Calculated properties

According to PBE, cubic BaZrO3 (8 GPa, initial space group Amm2) (remark: doubtful: it includes the strain energy of another functional's geometry) has an enthalpy relative to the Pm-3m structure of -0.01 meV/atom.

At the PET-OMat-S (machine-learned potential) level, hexagonal Al1 S3 Y1 in P6_3/mmc (at 2.5 gigapascals) shows an enthalpy relative to the Pm-3m structure of -361.8 meV/atom.

According to WC, orthorhombic O3 Sn1 Sr1 in Imma (at 2.5 gigapascals) (remark: doubtful: it includes the strain energy of another functional's geometry) has an enthalpy relative to the Pm-3m structure of -54.16 meV/atom.